deposition of solid Mo from gaseous Mo(CH2CHCHCH2)3 and HCHO by Mo(CH2CHCHCH2)3 + 6 HCHO → Mo + 6 C2H2 + 6 CO + 9 H2, with all other species gaseous; ωB97M-V with measured sublimation enthalpies (remark: this method missed its lab check); ΔrH(298 K): 10.67 eV
reaction Rh(C2H4)2(acac)(g) → Rh(s) + CH2CO(g) + 2 C2H4(g) + C2H2(g) + CO(g) + 3/2 H2(g), acac: acetylacetonate; ωB97M(2) with measured sublimation enthalpies (remark: the same calculation in ωB97M-V missed its lab check); ΔrH(298 K): 4.71 eV
1:1 reaction of gaseous Pt(PF3)4 and SiH4 yielding solid PtSi plus 4 PF3 and 2 H2 in the gas phase; ωB97M-V with measured sublimation enthalpies and rev-vdW-DF2's formation energy of the solid (remark: this method missed its lab check); ΔrH(298 K): -0.06 eV
the reaction Ir(C2H4)2(acac)(g) + AlH3(N(CH3)3)(g) → Ir(s) + AlH2(acac)(g) + N(CH3)3(g) + 2 C2H4(g) + 1/2 H2(g), acac: acetylacetonate; ωB97M-V with measured sublimation enthalpies (remark: this method missed its lab check); ΔrH(298 K): -1.69 eV
reaction RuH2(PF3)4(g) + 1/4 (CH3)3CNH2(g) → Ru(s) + 4 PF3(g) + CH4(g) + 1/4 NH3(g); ωB97M(2) with measured sublimation enthalpies (remark: the same calculation in ωB97M-V missed its lab check); ΔrH(298 K): 1.97 eV
reaction IrH(PF3)4(g) + SiH3N(CH3)2(g) → IrSi(s) + HN(CH3)2(g) + 4 PF3(g) + 3/2 H2(g); ωB97M(2) with measured sublimation enthalpies and rev-vdW-DF2's formation energy of the solid (remark: the same calculation in ωB97M-V missed its lab check); ΔrH(298 K): 1.91 eV
the reaction Pt(PF3)4(g) → Pt(s) + 4 PF3(g); ωB97M-V with measured sublimation enthalpies (remark: this method missed its lab check); ΔrH(298 K): 1.40 eV
reaction Ni(EtCp)2(g) + 2 SiH3CH3(g) → NiSi2(s) + 2 cyclo[C(CCH2)CHCHCHCH](g) + 6 H2(g) + 2 CH3(g); ωB97M(2) with measured sublimation enthalpies and rev-vdW-DF2's formation energy of the solid (remark: the same calculation in ωB97M-V missed its lab check); ΔrH(298 K): 9.06 eV